Relaxed structures from a DFT study of these cases:
- the Al-C pair (Al on Si's site and C off-centre on a vacant Ni site) in NiSi (Pnma); MnP type structure, 96-site supercell
- Al on Si's site in NiSi (Pnma); MnP type structure, 96-site supercell
- C off-centre on a vacant Ni site in NiSi (Pnma); MnP type structure, 96-site supercell

They can include metastable forms, forms that only their symmetry keeps from distorting, and reference structures, such as a clean host or a free molecule. Many lattices were held, and may come from another functional. Learned potentials proposed many of the starting structures, and made any amorphous part.

A supercell with C in place of Ni (1 C, 47 Ni and 48 Si atoms), relaxed in r2SCAN:
96
Lattice="0 0 -11.1399 0 -10.0301 -5.5699 -10.2255 0 -5.5699" pbc="T T T"
Ni -10.189 -9.204 -21.235
Si -9.339 -9.187 -19.028
Si -9.262 -5.803 -19.005
Ni -7.719 -7.518 -18.444
Ni -5.162 -7.515 -17.774
Si -6.768 -9.187 -17.177
Si -6.766 -5.826 -17.179
Si -8.587 -7.514 -16.252
Si -3.477 -7.507 -16.264
Si -8.59 -4.155 -16.222
Si -8.59 -0.86 -16.222
Ni -5.077 -9.189 -15.702
Ni -10.189 -5.841 -15.665
Ni -10.175 -9.186 -15.647
Ni -5.078 -5.828 -15.647
Ni -10.206 -2.508 -15.643
C -5.803 -2.508 -15.11
Ni -7.622 -9.19 -14.978
Ni -2.51 -9.18 -15.017
Ni -2.503 -5.866 -14.969
Ni -7.649 -5.845 -14.975
Ni -7.787 -2.508 -14.882
Si -6.04 -7.519 -14.406
Si -0.899 -7.522 -14.394
Si -6.103 -4.22 -14.358
Si -6.103 -0.796 -14.358
Si -4.295 -2.508 -13.664
Si -4.178 -9.126 -13.535
Si -9.339 -5.858 -13.458
Si -4.204 -5.849 -13.463
Si -9.262 -9.242 -13.435
Si -9.394 -2.508 -13.387
Ni -7.719 -7.527 -12.874
Ni -2.583 -7.506 -12.885
Ni -2.631 -4.155 -12.908
Ni -2.631 -0.86 -12.908
Ni -7.754 -4.204 -12.827
Ni -7.754 -0.811 -12.827
Ni -5.162 -7.531 -12.204
Ni -0.044 -7.495 -12.199
Ni -0.02 -4.164 -12.182
Ni -5.169 -4.147 -12.231
Ni -5.169 -0.868 -12.231
Si -6.766 -9.219 -11.609
Si -1.644 -9.18 -11.595
Si -6.768 -5.859 -11.608
Si -1.643 -5.817 -11.629
Si -6.774 -2.508 -11.596
Si -1.656 -2.508 -11.606
Si -8.587 -7.532 -10.682
Si -3.477 -7.538 -10.694
Si -3.481 -4.169 -10.7
Si -3.481 -0.846 -10.7
Si -8.601 -4.179 -10.647
Si -8.601 -0.836 -10.647
Ni -5.078 -9.218 -10.078
Ni -10.175 -5.859 -10.077
Ni -5.077 -5.856 -10.132
Ni -10.199 -2.508 -10.082
Ni -5.072 -2.508 -10.073
Ni -7.649 -9.2 -9.405
Ni -2.503 -9.18 -9.399
Ni -7.622 -5.855 -9.408
Ni -2.51 -5.865 -9.447
Ni -7.601 -2.508 -9.39
Ni -2.538 -2.508 -9.397
Si -6.04 -7.526 -8.836
Si -0.899 -7.523 -8.824
Si -6.015 -4.2 -8.822
Si -0.936 -4.191 -8.817
Si -6.015 -0.815 -8.822
Si -0.936 -0.824 -8.817
Si -4.178 -5.92 -7.965
Si -4.204 -9.196 -7.893
Si -9.299 -2.508 -7.889
Si -4.213 -2.508 -7.831
Ni -2.583 -7.539 -7.315
Ni -2.607 -4.196 -7.313
Ni -2.607 -0.82 -7.313
Ni -7.623 -4.032 -7.199
Ni -7.623 -0.984 -7.199
Ni -5.103 -4.324 -6.687
Ni -5.103 -0.691 -6.687
Ni -0.044 -7.55 -6.629
Ni -0.069 -4.2 -6.6
Ni -0.069 -0.815 -6.6
Si -1.643 -9.228 -6.059
Si -1.644 -5.865 -6.025
Si -1.67 -2.508 -6.041
Si -6.165 -2.508 -5.825
Si -3.465 -4.206 -5.122
Si -3.465 -0.81 -5.122
Ni -2.512 -2.508 -3.878
Si -0.901 -4.179 -3.236
Si -0.901 -0.836 -3.236
Ni -0.02 -0.851 -1.042

A supercell with C in place of Ni (1 C, 47 Ni and 48 Si atoms), relaxed in r2SCAN:
96
Lattice="0 0 -11.1399 0 -10.0301 -5.5699 -10.2255 0 -5.5699" pbc="T T T"
Ni -10.193 -9.222 -21.23
Si -9.318 -9.201 -19.027
Si -9.266 -5.824 -19.022
Ni -7.719 -7.51 -18.438
Ni -5.17 -7.499 -17.751
Si -6.761 -9.213 -17.22
Si -6.764 -5.81 -17.178
Si -3.48 -7.497 -16.257
Si -8.578 -7.508 -16.248
Si -8.592 -4.185 -16.241
Si -8.555 -0.879 -16.228
Ni -10.182 -9.2 -15.655
Ni -5.076 -9.187 -15.722
Ni -10.188 -5.855 -15.652
Ni -5.088 -5.803 -15.64
Ni -10.205 -2.505 -15.644
Ni -7.628 -9.189 -15.004
Ni -2.504 -9.192 -15.024
Ni -7.632 -5.832 -14.972
Ni -2.514 -5.849 -14.97
Ni -7.713 -2.577 -14.942
Si -6.045 -7.508 -14.426
Si -0.901 -7.53 -14.4
Si -6.01 -4.069 -14.405
Si -6.08 -0.963 -14.44
Si -4.169 -9.113 -13.568
Si -9.275 -9.22 -13.451
Si -4.213 -5.859 -13.454
Si -9.336 -5.841 -13.465
Si -4.188 -2.609 -13.545
Si -9.364 -2.522 -13.428
Ni -7.732 -7.491 -12.895
Ni -2.579 -7.505 -12.885
Ni -7.716 -4.199 -12.867
Ni -2.578 -4.208 -12.859
Ni -7.715 -0.871 -12.884
Ni -2.622 -0.866 -12.913
Ni -5.153 -0.891 -12.289
Ni -5.166 -7.557 -12.223
Ni -0.033 -7.511 -12.198
Ni -5.15 -4.199 -12.161
Ni -0.026 -4.179 -12.18
Si -6.832 -9.155 -11.617
Si -1.647 -9.174 -11.602
Si -6.744 -5.856 -11.62
Si -1.634 -5.858 -11.589
Si -6.766 -2.535 -11.594
Si -1.651 -2.51 -11.605
Si -8.606 -7.521 -10.679
Si -3.499 -7.534 -10.685
Si -8.591 -4.19 -10.678
Si -3.466 -4.185 -10.673
Si -8.579 -0.841 -10.685
Si -3.49 -0.847 -10.722
Ni -5.109 -9.158 -10.078
Ni -10.182 -5.864 -10.093
Ni -5.078 -5.858 -10.091
Ni -10.167 -2.51 -10.071
Ni -5.073 -2.51 -10.09
Ni -7.652 -9.18 -9.406
Ni -2.518 -9.184 -9.404
Ni -7.617 -5.858 -9.424
Ni -2.53 -5.87 -9.412
Ni -7.622 -2.516 -9.404
Ni -2.538 -2.499 -9.401
Si -6.042 -0.813 -8.862
Si -6.033 -7.523 -8.806
Si -0.912 -7.529 -8.817
Si -6.026 -4.185 -8.814
Si -0.949 -4.186 -8.814
Si -0.939 -0.836 -8.8
Si -4.21 -9.171 -7.88
Si -4.211 -5.856 -7.901
Si -9.294 -2.503 -7.874
Si -4.24 -2.47 -7.868
Ni -2.599 -7.518 -7.306
Ni -2.628 -4.165 -7.288
Ni -7.684 -4.097 -7.269
Ni -7.669 -0.913 -7.256
Ni -2.623 -0.844 -7.273
Ni -5.154 -0.606 -6.75
Ni -0.049 -7.535 -6.631
Ni -5.16 -4.185 -6.635
Ni -0.072 -4.193 -6.606
Ni -0.065 -0.832 -6.608
Si -1.645 -9.214 -6.069
Si -1.667 -5.843 -6.021
Si -1.651 -2.528 -6.01
Si -6.366 -2.412 -5.728
Si -3.54 -4.145 -5.051
Si -3.352 -0.902 -5.045
C -5.13 -1.168 -4.863
Ni -2.42 -2.583 -3.806
Si -0.864 -4.214 -3.225
Si -0.892 -0.836 -3.23
Ni -0.022 -0.842 -1.04

A supercell with C in place of Si (1 C, 48 Ni and 47 Si atoms), relaxed in r2SCAN:
96
Lattice="0 0 -11.1399 0 -10.0301 -5.5699 -10.2255 0 -5.5699" pbc="T T T"
Ni -10.196 -9.199 -21.228
Si -9.322 -9.199 -19.032
Si -9.301 -5.852 -19.033
Ni -7.706 -7.545 -18.443
Ni -5.148 -7.548 -17.764
Si -6.692 -9.242 -17.203
Si -6.756 -5.868 -17.178
Si -8.589 -7.532 -16.255
Si -3.468 -7.528 -16.246
Si -8.575 -4.19 -16.241
Si -8.575 -0.825 -16.241
Ni -10.188 -9.203 -15.656
Ni -5.061 -9.203 -15.656
Ni -5.074 -5.868 -15.66
Ni -10.196 -5.847 -15.658
Ni -10.156 -2.508 -15.638
Ni -7.618 -9.188 -14.987
Ni -2.52 -9.204 -14.983
Ni -7.631 -5.87 -14.978
Ni -2.526 -5.845 -14.971
Ni -7.62 -2.508 -14.974
Si -6.012 -7.523 -14.379
Si -0.922 -7.518 -14.394
Si -6.038 -4.178 -14.437
Si -6.038 -0.837 -14.437
Si -9.301 -9.193 -13.463
Si -9.322 -5.847 -13.462
Si -4.189 -9.186 -13.449
Si -4.213 -5.781 -13.435
Si -9.301 -2.508 -13.445
C -3.895 -2.508 -13.357
Ni -7.706 -7.5 -12.873
Ni -2.601 -7.502 -12.871
Ni -7.692 -4.187 -12.883
Ni -2.618 -4.092 -12.873
Ni -2.618 -0.923 -12.873
Ni -7.692 -0.828 -12.883
Ni -5.035 -3.856 -12.351
Ni -5.035 -1.159 -12.351
Ni -5.148 -7.497 -12.194
Ni -0.047 -7.518 -12.195
Ni -0.035 -4.176 -12.189
Si -6.756 -9.177 -11.608
Si -1.653 -9.189 -11.6
Si -6.692 -5.803 -11.633
Si -1.65 -5.82 -11.62
Si -6.796 -2.508 -11.589
Si -1.608 -2.508 -11.549
Si -8.589 -7.513 -10.685
Si -3.468 -7.517 -10.676
Si -8.576 -4.186 -10.682
Si -3.481 -4.157 -10.669
Si -3.481 -0.858 -10.669
Si -8.576 -0.829 -10.682
Ni -5.074 -9.177 -10.09
Ni -10.188 -5.842 -10.086
Ni -5.061 -5.842 -10.086
Ni -10.197 -2.508 -10.083
Ni -5.068 -2.508 -10.072
Ni -7.631 -9.176 -9.408
Ni -2.526 -9.2 -9.401
Ni -7.618 -5.858 -9.417
Ni -2.52 -5.841 -9.413
Ni -7.621 -2.508 -9.408
Ni -2.509 -2.508 -9.376
Si -6.012 -7.522 -8.809
Si -0.922 -7.527 -8.824
Si -6.024 -4.187 -8.815
Si -0.916 -4.176 -8.8
Si -6.024 -0.828 -8.815
Si -0.916 -0.839 -8.8
Si -4.213 -9.264 -7.865
Si -4.189 -5.859 -7.879
Si -9.313 -2.508 -7.899
Si -4.208 -2.508 -7.873
Ni -2.601 -7.543 -7.301
Ni -7.707 -4.181 -7.299
Ni -2.602 -4.171 -7.276
Ni -7.707 -0.834 -7.299
Ni -2.602 -0.844 -7.276
Ni -0.047 -7.527 -6.625
Ni -5.158 -4.197 -6.628
Ni -0.05 -4.175 -6.609
Ni -5.158 -0.818 -6.628
Ni -0.05 -0.84 -6.609
Si -1.65 -9.226 -6.05
Si -1.653 -5.856 -6.03
Si -6.747 -2.508 -6.041
Si -1.669 -2.508 -5.983
Si -3.498 -4.172 -5.084
Si -3.498 -0.843 -5.084
Ni -5.105 -2.508 -4.537
Ni -2.673 -2.508 -3.717
Si -0.928 -4.17 -3.245
Si -0.928 -0.845 -3.245
Ni -0.035 -0.839 -1.049

A supercell with interstitial C (1 C, 48 Ni and 48 Si atoms), relaxed in r2SCAN:
97
Lattice="0 0 -11.1399 0 -10.0301 -5.5699 -10.2255 0 -5.5699" pbc="T T T"
Ni -10.186 -9.194 -21.234
Si -9.312 -9.194 -19.038
Si -9.315 -5.862 -19.026
Ni -7.716 -7.513 -18.45
Ni -5.155 -7.523 -17.778
Si -6.793 -9.194 -17.2
Si -6.756 -5.85 -17.178
Si -3.459 -7.511 -16.279
Si -8.588 -7.517 -16.249
Si -8.582 -4.175 -16.246
Si -8.589 -0.849 -16.237
Ni -5.102 -9.194 -15.74
Ni -5.073 -5.853 -15.666
Ni -10.184 -5.847 -15.651
Ni -10.188 -2.509 -15.654
Ni -10.169 -9.194 -15.63
Ni -7.646 -9.194 -14.983
Ni -2.499 -9.194 -15.022
Ni -2.52 -5.851 -14.98
Ni -7.633 -5.843 -14.979
Ni -7.625 -2.511 -14.975
Si -6.056 -7.511 -14.415
Si -0.912 -7.529 -14.388
Si -6.021 -4.179 -14.39
Si -6.025 -0.837 -14.394
Si -4.272 -9.194 -13.692
Si -4.202 -5.85 -13.467
Si -9.307 -5.839 -13.452
Si -9.315 -2.497 -13.456
Si -4.193 -2.518 -13.453
Si -9.313 -9.194 -13.44
Ni -7.716 -7.523 -12.874
Ni -2.59 -7.523 -12.866
Ni -7.705 -4.181 -12.871
Ni -2.597 -4.203 -12.863
Ni -2.586 -0.86 -12.877
Ni -7.716 -0.845 -12.881
Ni -5.149 -7.534 -12.2
Ni -0.055 -7.549 -12.185
Ni -5.158 -4.178 -12.192
Ni -0.037 -4.19 -12.187
Ni -5.155 -0.835 -12.208
C -3.791 -9.194 -11.895
Si -6.838 -9.194 -11.579
Si -6.74 -5.861 -11.609
Si -1.642 -5.862 -11.593
Si -6.756 -2.509 -11.608
Si -1.641 -2.526 -11.605
Si -1.666 -9.194 -11.521
Si -8.589 -7.509 -10.667
Si -8.582 -4.183 -10.676
Si -3.475 -4.176 -10.677
Si -8.588 -0.841 -10.679
Si -3.459 -0.847 -10.709
Si -3.444 -7.513 -10.592
Ni -5.06 -9.194 -10.123
Ni -5.062 -5.855 -10.086
Ni -10.188 -5.85 -10.084
Ni -10.184 -2.511 -10.081
Ni -5.073 -2.506 -10.096
Ni -7.627 -9.194 -9.398
Ni -7.625 -5.848 -9.405
Ni -2.5 -5.808 -9.384
Ni -7.633 -2.515 -9.409
Ni -2.52 -2.508 -9.41
Ni -2.451 -9.194 -9.309
Si -6.025 -7.522 -8.824
Si -0.891 -7.5 -8.798
Si -6.021 -4.18 -8.82
Si -0.908 -4.164 -8.806
Si -6.056 -0.848 -8.845
Si -0.912 -0.829 -8.818
Si -4.182 -9.194 -7.878
Si -4.193 -5.84 -7.883
Si -9.307 -2.52 -7.882
Si -4.202 -2.508 -7.897
Ni -2.586 -7.498 -7.307
Ni -7.705 -4.177 -7.301
Ni -2.597 -4.156 -7.294
Ni -7.716 -0.836 -7.304
Ni -2.59 -0.836 -7.296
Ni -0.041 -7.508 -6.613
Ni -5.158 -4.18 -6.623
Ni -0.037 -4.168 -6.617
Ni -5.149 -0.825 -6.63
Ni -0.055 -0.809 -6.615
Si -1.633 -9.194 -6.066
Si -1.641 -5.833 -6.035
Si -6.74 -2.497 -6.039
Si -1.642 -2.496 -6.023
Si -3.475 -4.182 -5.107
Si -3.444 -0.845 -5.022
Ni -5.062 -2.503 -4.516
Ni -2.5 -2.55 -3.814
Si -0.908 -4.194 -3.236
Si -0.891 -0.859 -3.228
Ni -0.041 -0.851 -1.043

A supercell with interstitial C (1 C, 48 Ni and 48 Si atoms), relaxed in r2SCAN:
97
Lattice="0 0 -11.1399 0 -10.0301 -5.5699 -10.2255 0 -5.5699" pbc="T T T"
Ni -10.184 -9.21 -21.228
Si -9.298 -9.207 -19.027
Si -9.358 -5.844 -19.037
Ni -7.741 -7.477 -18.462
Ni -5.163 -7.562 -17.791
Si -6.846 -9.126 -17.186
Si -6.761 -5.878 -17.142
Si -3.486 -7.519 -16.255
Si -8.578 -0.839 -16.263
Si -8.617 -7.509 -16.231
Si -8.604 -4.179 -16.224
Ni -10.186 -9.22 -15.661
Ni -10.185 -5.85 -15.654
Ni -10.181 -2.499 -15.651
Ni -5.103 -9.107 -15.637
Ni -5.073 -5.851 -15.645
Ni -7.654 -9.177 -14.98
Ni -2.506 -9.175 -14.974
Ni -2.514 -5.868 -14.971
Ni -7.632 -5.843 -14.964
Ni -7.624 -2.504 -14.984
Si -6.045 -0.79 -14.47
Si -6.042 -7.498 -14.365
Si -0.903 -7.529 -14.398
Si -6.02 -4.17 -14.383
Si -9.316 -9.198 -13.456
Si -4.202 -9.163 -13.458
Si -4.199 -5.851 -13.465
Si -9.306 -2.498 -13.463
Si -4.232 -2.461 -13.456
Si -9.295 -5.821 -13.443
Ni -7.728 -7.5 -12.871
Ni -2.59 -7.521 -12.884
Ni -2.606 -4.165 -12.884
Ni -7.688 -4.102 -12.856
Ni -7.701 -0.859 -12.87
Ni -2.615 -0.829 -12.867
Ni -5.188 -0.599 -12.358
Ni -5.165 -7.498 -12.191
Ni -0.045 -7.533 -12.2
Ni -5.152 -4.175 -12.203
Ni -0.058 -4.172 -12.188
Si -6.78 -9.186 -11.642
Si -1.634 -9.205 -11.631
Si -1.629 -5.853 -11.617
Si -6.768 -5.814 -11.609
Si -1.646 -2.52 -11.598
Si -6.553 -2.402 -11.531
Si -8.594 -7.515 -10.687
Si -3.465 -7.502 -10.702
Si -8.581 -4.171 -10.677
Si -3.425 -4.232 -10.7
Si -8.551 -0.87 -10.665
Si -3.311 -0.86 -10.663
C -5.112 -1.032 -10.504
Ni -5.079 -9.156 -10.172
Ni -10.183 -5.846 -10.087
Ni -5.076 -5.842 -10.087
Ni -10.192 -2.495 -10.086
Ni -5.035 -2.863 -9.891
Ni -2.489 -9.18 -9.45
Ni -7.646 -9.183 -9.435
Ni -2.497 -5.872 -9.405
Ni -7.66 -5.849 -9.406
Ni -7.64 -2.565 -9.381
Ni -2.483 -2.568 -9.375
Si -6.054 -7.508 -8.851
Si -6.06 -0.889 -8.866
Si -0.888 -7.53 -8.827
Si -0.893 -4.192 -8.805
Si -0.915 -0.841 -8.805
Si -6.064 -4.317 -8.672
Si -4.179 -9.107 -8.023
Si -4.185 -5.88 -7.875
Si -9.326 -2.514 -7.889
Si -4.169 -2.588 -7.793
Ni -2.576 -7.513 -7.314
Ni -7.759 -4.22 -7.258
Ni -2.575 -4.217 -7.275
Ni -7.709 -0.857 -7.315
Ni -2.617 -0.841 -7.324
Ni -5.16 -0.835 -6.683
Ni -0.041 -7.513 -6.629
Ni -0.029 -4.16 -6.613
Ni -0.028 -0.843 -6.617
Ni -5.158 -4.238 -6.538
Si -1.636 -9.173 -6.042
Si -1.629 -5.859 -6.017
Si -6.761 -2.528 -6.04
Si -1.652 -2.503 -6.037
Si -3.452 -4.189 -5.078
Si -3.49 -0.825 -5.133
Ni -5.074 -2.507 -4.528
Ni -2.532 -2.486 -3.839
Si -0.927 -4.169 -3.261
Si -0.922 -0.837 -3.238
Ni -0.054 -0.84 -1.052

A supercell with interstitial C (1 C, 48 Ni and 48 Si atoms), relaxed in r2SCAN:
97
Lattice="0 0 -11.1399 0 -10.0301 -5.5699 -10.2255 0 -5.5699" pbc="T T T"
Ni -10.147 -9.287 -21.28
Si -9.374 -5.851 -19.083
Si -9.28 -9.216 -19.031
Ni -7.752 -7.507 -18.47
Ni -5.175 -7.525 -17.787
Si -6.78 -9.172 -17.196
Si -6.798 -5.851 -17.207
Si -3.488 -7.571 -16.287
Si -8.618 -7.516 -16.269
Si -8.618 -4.186 -16.269
Si -8.543 -0.859 -16.263
Ni -5.094 -9.167 -15.669
Ni -10.221 -5.851 -15.688
Ni -5.137 -5.851 -15.692
Ni -10.183 -9.212 -15.639
Ni -10.183 -2.489 -15.639
C -3.095 -5.851 -15.548
Ni -7.634 -9.167 -14.99
Ni -2.55 -9.23 -15
Ni -7.64 -5.851 -14.994
Ni -7.634 -2.535 -14.99
Si -0.876 -7.788 -14.401
Si -6.035 -7.507 -14.403
Si -6.035 -4.195 -14.403
Si -6.038 -0.85 -14.412
Ni -1.749 -5.851 -14.049
Si -3.993 -5.851 -13.568
Si -9.304 -9.17 -13.454
Si -4.234 -9.204 -13.465
Si -9.333 -5.851 -13.476
Si -9.304 -2.531 -13.454
Si -4.234 -2.498 -13.465
Ni -7.701 -7.497 -12.889
Ni -7.701 -4.204 -12.889
Ni -7.706 -0.854 -12.883
Ni -2.62 -0.835 -12.877
Ni -2.618 -7.706 -12.793
Ni -2.618 -3.996 -12.793
Ni -5.131 -7.458 -12.243
Ni -0.075 -7.524 -12.216
Ni -5.131 -4.243 -12.243
Ni -0.075 -4.178 -12.216
Ni -5.184 -0.823 -12.204
Si -6.738 -9.16 -11.631
Si -6.759 -5.851 -11.6
Si -1.709 -5.851 -11.623
Si -6.738 -2.541 -11.631
Si -1.636 -9.267 -11.544
Si -1.636 -2.434 -11.544
Si -8.589 -7.528 -10.691
Si -3.48 -7.549 -10.663
Si -8.589 -4.174 -10.691
Si -3.48 -4.153 -10.663
Si -8.543 -0.812 -10.693
Si -3.51 -0.849 -10.687
Ni -5.085 -9.19 -10.093
Ni -10.14 -5.851 -10.124
Ni -5.066 -5.851 -10.102
Ni -5.085 -2.512 -10.093
Ni -10.147 -2.415 -10.14
Ni -7.616 -9.2 -9.43
Ni -2.531 -9.209 -9.376
Ni -7.648 -5.851 -9.419
Ni -2.526 -5.851 -9.42
Ni -7.616 -2.501 -9.43
Ni -2.531 -2.492 -9.376
Si -6.05 -7.513 -8.836
Si -0.923 -7.526 -8.818
Si -6.05 -4.189 -8.836
Si -0.923 -4.176 -8.818
Si -6.038 -0.822 -8.842
Si -0.921 -0.847 -8.796
Si -4.228 -9.193 -7.9
Si -4.207 -5.851 -7.9
Si -9.28 -2.485 -7.891
Si -4.228 -2.508 -7.9
Ni -2.605 -7.523 -7.298
Ni -7.752 -4.195 -7.331
Ni -2.605 -4.178 -7.298
Ni -7.706 -0.818 -7.313
Ni -2.62 -0.837 -7.307
Ni -0.07 -7.52 -6.613
Ni -5.175 -4.177 -6.648
Ni -0.07 -4.182 -6.613
Ni -5.184 -0.849 -6.634
Ni -0.022 -0.844 -6.623
Si -6.78 -2.53 -6.056
Si -1.648 -9.211 -6.041
Si -1.68 -5.851 -5.979
Si -1.648 -2.491 -6.041
Si -3.488 -4.131 -5.147
Si -3.51 -0.823 -5.117
Ni -5.094 -2.535 -4.529
Ni -2.55 -2.472 -3.86
Si -0.876 -3.914 -3.261
Si -0.921 -0.824 -3.226
Ni -0.022 -0.827 -1.053

A supercell with Al in place of Si and C in place of Ni (1 Al, 1 C, 47 Ni and 47 Si atoms), relaxed in r2SCAN:
96
Lattice="0 0 -11.1399 0 -10.0301 -5.5699 -10.2255 0 -5.5699" pbc="T T T"
Ni -10.16 -9.175 -21.188
Si -9.297 -9.229 -19.007
Si -9.315 -5.863 -19.038
Ni -7.708 -7.539 -18.436
Ni -5.157 -7.527 -17.764
Si -6.73 -9.222 -17.187
Si -6.774 -5.851 -17.178
Si -8.599 -4.181 -16.254
Si -8.599 -0.834 -16.254
Si -8.56 -7.52 -16.234
Si -3.48 -7.513 -16.227
Ni -10.17 -9.193 -15.663
Ni -5.065 -9.181 -15.657
Ni -5.085 -5.832 -15.662
Ni -10.217 -2.508 -15.683
Ni -10.16 -5.87 -15.618
Ni -7.621 -9.193 -14.985
Ni -7.617 -5.823 -14.971
Ni -2.514 -5.82 -14.99
Ni -7.633 -2.508 -14.998
Ni -2.51 -9.177 -14.933
Si -6.031 -7.508 -14.389
Si -0.91 -7.504 -14.372
Si -6.001 -4.137 -14.386
Si -6.001 -0.878 -14.386
Al -3.724 -2.508 -13.684
Si -9.315 -9.182 -13.468
Si -4.209 -9.179 -13.467
Si -4.196 -5.83 -13.466
Si -9.32 -2.508 -13.478
Si -9.297 -5.816 -13.437
Ni -7.708 -7.506 -12.866
Ni -2.596 -7.511 -12.859
Ni -7.69 -4.156 -12.884
Ni -7.69 -0.859 -12.884
Ni -2.528 -4.366 -12.788
Ni -2.528 -0.649 -12.788
Ni -5.157 -7.518 -12.194
Ni -0.014 -7.549 -12.179
Ni -5.111 -4.151 -12.224
Ni -0.046 -4.197 -12.183
Ni -5.111 -0.864 -12.224
Si -1.681 -2.508 -11.695
Si -6.774 -9.194 -11.608
Si -1.638 -9.197 -11.606
Si -6.73 -5.823 -11.618
Si -6.712 -2.508 -11.617
Si -1.603 -5.937 -11.516
Si -8.56 -7.525 -10.664
Si -3.48 -7.532 -10.657
Si -8.567 -4.17 -10.691
Si -3.451 -4.208 -10.676
Si -8.567 -0.845 -10.691
Si -3.451 -0.807 -10.676
Ni -5.085 -9.213 -10.092
Ni -10.17 -5.852 -10.093
Ni -5.065 -5.864 -10.087
Ni -10.174 -2.508 -10.059
Ni -5.041 -2.508 -10.107
Ni -7.617 -9.222 -9.401
Ni -2.514 -9.225 -9.42
Ni -7.621 -5.853 -9.415
Ni -2.51 -5.868 -9.363
Ni -7.635 -2.508 -9.416
Ni -2.514 -2.508 -9.437
Si -6.039 -4.179 -8.852
Si -6.039 -0.836 -8.852
Si -6.031 -7.537 -8.819
Si -0.91 -7.542 -8.802
Si -0.915 -4.173 -8.814
Si -0.915 -0.842 -8.814
Si -4.196 -9.215 -7.896
Si -4.209 -5.866 -7.897
Si -9.338 -2.508 -7.892
Si -4.202 -2.508 -7.905
Ni -2.596 -7.534 -7.289
Ni -7.736 -4.196 -7.331
Ni -2.603 -4.173 -7.301
Ni -7.736 -0.819 -7.331
Ni -2.603 -0.842 -7.301
Ni -5.189 -4.204 -6.673
Ni -5.189 -0.811 -6.673
Ni -0.014 -7.496 -6.609
Ni -0.07 -4.149 -6.597
Ni -0.07 -0.866 -6.597
Si -6.822 -2.508 -6.109
Si -1.638 -5.848 -6.036
Si -1.603 -9.109 -5.946
Si -1.734 -2.508 -5.885
Si -3.523 -4.221 -5.16
Si -3.523 -0.794 -5.16
Ni -5.187 -2.508 -4.628
C -3.163 -2.508 -4.481
Si -0.921 -4.188 -3.23
Si -0.921 -0.827 -3.23
Ni -0.046 -0.818 -1.043

A supercell with Al in place of Si and C in place of Ni (1 Al, 1 C, 47 Ni and 47 Si atoms), relaxed in r2SCAN:
96
Lattice="0 0 -11.1399 0 -10.0301 -5.5699 -10.2255 0 -5.5699" pbc="T T T"
Ni -10.187 -9.201 -21.234
Si -9.336 -9.184 -19.033
Si -9.27 -5.81 -19.01
Ni -7.722 -7.517 -18.446
Ni -5.161 -7.537 -17.777
Si -6.789 -9.172 -17.162
Si -6.759 -5.829 -17.186
Si -8.585 -7.508 -16.251
Si -3.476 -7.505 -16.262
Si -8.599 -4.155 -16.231
Si -8.599 -0.86 -16.231
Ni -10.175 -9.179 -15.653
Ni -5.081 -9.171 -15.688
Ni -10.187 -5.845 -15.664
Ni -5.078 -5.828 -15.659
Ni -10.223 -2.508 -15.645
C -5.846 -2.508 -15.121
Ni -7.624 -9.188 -14.971
Ni -2.515 -9.177 -15.008
Ni -2.503 -5.853 -14.979
Ni -7.646 -5.833 -14.981
Ni -7.817 -2.508 -14.894
Si -6.042 -7.507 -14.403
Si -0.904 -7.521 -14.392
Si -6.102 -4.212 -14.355
Si -6.102 -0.803 -14.355
Al -4.273 -2.508 -13.623
Si -4.186 -9.118 -13.527
Si -9.336 -5.861 -13.463
Si -4.2 -5.83 -13.48
Si -9.27 -9.235 -13.44
Si -9.401 -2.508 -13.382
Ni -7.722 -7.528 -12.876
Ni -2.587 -7.499 -12.885
Ni -2.595 -4.189 -12.898
Ni -2.595 -0.826 -12.898
Ni -7.761 -4.208 -12.829
Ni -7.761 -0.807 -12.829
Ni -5.161 -7.508 -12.207
Ni -0.044 -7.499 -12.198
Ni -5.203 -4.235 -12.189
Ni -0.022 -4.166 -12.189
Ni -5.203 -0.78 -12.189
Si -6.759 -9.216 -11.616
Si -1.65 -9.18 -11.599
Si -6.789 -5.873 -11.592
Si -1.637 -5.831 -11.615
Si -6.743 -2.508 -11.628
Si -1.669 -2.508 -11.626
Si -8.585 -7.537 -10.681
Si -3.476 -7.54 -10.692
Si -8.596 -4.184 -10.651
Si -3.488 -4.179 -10.711
Si -8.596 -0.832 -10.651
Si -3.488 -0.836 -10.711
Ni -5.078 -9.217 -10.089
Ni -10.175 -5.866 -10.083
Ni -5.081 -5.874 -10.118
Ni -10.172 -2.508 -10.089
Ni -5.075 -2.508 -10.087
Ni -7.646 -9.212 -9.411
Ni -2.503 -9.192 -9.409
Ni -7.624 -5.858 -9.402
Ni -2.515 -5.868 -9.438
Ni -7.602 -2.508 -9.403
Ni -2.543 -2.508 -9.41
Si -6.042 -7.539 -8.833
Si -0.904 -7.524 -8.822
Si -6.015 -4.2 -8.828
Si -0.942 -4.193 -8.821
Si -6.015 -0.815 -8.828
Si -0.942 -0.822 -8.821
Si -4.186 -5.927 -7.957
Si -4.2 -9.215 -7.91
Si -9.29 -2.508 -7.89
Si -4.216 -2.508 -7.839
Ni -2.587 -7.546 -7.315
Ni -2.612 -4.196 -7.316
Ni -2.612 -0.819 -7.316
Ni -7.63 -4.047 -7.211
Ni -7.63 -0.968 -7.211
Ni -5.107 -4.315 -6.691
Ni -5.107 -0.7 -6.691
Ni -0.044 -7.546 -6.629
Ni -0.068 -4.209 -6.604
Ni -0.068 -0.806 -6.604
Si -1.647 -2.508 -6.062
Si -1.637 -9.214 -6.045
Si -1.65 -5.865 -6.029
Si -6.202 -2.508 -5.831
Si -3.472 -4.178 -5.117
Si -3.472 -0.837 -5.117
Ni -2.438 -2.508 -3.912
Si -0.889 -4.18 -3.247
Si -0.889 -0.835 -3.247
Ni -0.022 -0.849 -1.049
